[DFT (r2SCAN)] orthorhombic Sr11Ca3 [Immm, orthorhombic]: Drude plasma frequency = 1.37 eV, rms band velocity at the Fermi level = 2.18 ×10⁵ m/s, resistivity–mean free path product (ρλ) = 66.9 ×10⁻¹⁶ Ω m², minimum unscreened plasma frequency = 0.77 eV, maximum plasma energy ħω_p = 1.95 eV, resistivity scaling figure of merit ρλ for the best axis = 39.0 ×10⁻¹⁶ Ω m²
[r²SCAN+rVV10] SrSn2Se4 [Cmcm]: electric field gradient Vzz at Sr = 4.71 ×10²¹ V/m², ηQ(Sr) = 0.35, abs(CQ) for Sr = 34.8 MHz, highest NQR transition frequency for Sr = 5.74 MHz, electric field gradient Vzz at Sn = -7.77 ×10²¹ V/m², ηQ(Sn) = 0.05
[r²SCAN+rVV10] monoclinic CsRbGeSe2S [C2/m, monoclinic]: electric field gradient Vzz at S = -14.6 ×10²¹ V/m², ηQ(S) = 0.52, abs(CQ) for S = 24.5 MHz, highest NQR transition frequency for S = 12.8 MHz
[hybrid DFT (HSE06)] monoclinic Na2In2B2P4O16(OH)2 [P21/c, monoclinic]: computed minimum direct band gap = 6.39 eV, computed SOC-corrected band gap = 6.39 eV
[r²SCAN+rVV10] monoclinic Hg2AsCl2 [C2/m, monoclinic]: electron m* at 10° relative to the c axis = 0.26 m0, b-axis electron effective mass = 0.29 m0, conduction-band effective mass 10° off the bc-plane normal = 0.36 m0
[DFT (r2SCAN)] trigonal Sr3Al3Ge2SbO14 [P321, trigonal]: bulk elastic modulus = 109 GPa
[DFT (r2SCAN)] hexagonal NdPt5 [P6/mmm, hexagonal]: Nd 5d partial density of states at the Fermi level per eV per Nd atom = 0.26, Pt 5d partial density of states at the Fermi level per eV per Pt atom = 0.62
[r²SCAN+rVV10] monoclinic KLiLa2Br8 [P2/m, monoclinic]: hole effective mass along a direction 5° from [101] = 1.8 m0, hole effective mass along a direction 8° from [10−1] = 6.2 m0, hole effective mass along the b axis = 17 m0
[r²SCAN+rVV10 shifted to the HSE06 gap] La2H2I3Cl [P3m1]: photon energy at which the direct absorption coefficient reaches 1 μm⁻¹ = 4.34 eV, computed E_onset − Eg = 0.18 eV, photon energy at which the direct absorption coefficient reaches 10 μm⁻¹ = 4.55 eV, α at 589 nm (direct transitions only) = 0.00 per μm, ideal solar cell efficiency for a 0.5 μm thick absorber with direct absorption only = 0.0 %
[DFT (r2SCAN)] monoclinic Bi2CuNbO6 [P21/c, monoclinic]: niobium 4d occupation number per atom = 2.5, band center ε_4d − E_VBM of occupied Nb states = -5.34 eV, oxygen 2p occupation number per atom = 5.0, band center ε_2p − E_VBM of occupied O states = -4.20 eV
[DFT (r2SCAN)] hexagonal K2CeSi3O9 [P63/m, hexagonal]: E_f = -3.01 eV per atom
[DFT (r2SCAN)] HfZrIn2 [P4/mmm]: interband contribution to ε2 at 0.5 eV = 31, interband contribution to ε2 at 0.75 eV = 19, interband contribution to ε2 at 1 eV = 13, interband contribution to ε2 at 1.25 eV = 16, interband contribution to ε2 at 1.5 eV = 19, interband contribution to ε2 at 2 eV = 17
[r²SCAN+U+rVV10] KTlMn2Br6 [C2/c]: electric field gradient Vzz at Mn = 4.10 ×10²¹ V/m², ηQ(Mn) = 0.64, abs(CQ) for Mn = 32.8 MHz, highest NQR transition frequency for Mn = 9.20 MHz
[r²SCAN+rVV10] monoclinic KCdI2Br [P21/m, monoclinic]: electric field gradient Vzz at K = 0.67 ×10²¹ V/m², ηQ(K) = 0.63, abs(CQ) for K = 0.976 MHz, highest NQR transition frequency for K = 0.519 MHz, electric field gradient Vzz at Cd = -6.61 ×10²¹ V/m², ηQ(Cd) = 0.32
[r²SCAN+U] fresnoite-type K2V3O8: elastic constant C11 = 122 GPa, elastic constant C12 = 60.3 GPa, elastic constant C13 = 21.4 GPa, elastic constant C33 = 31.0 GPa, elastic constant C44 = 9.2 GPa, elastic constant C66 = 42.0 GPa
[DFT (r2SCAN)] cubic ScHfCuZn [F-43m, cubic]: DOS at EF with SOC = 0.85 per eV per atom, spin-orbit-corrected cohesive energy E_coh = 4.05 eV per atom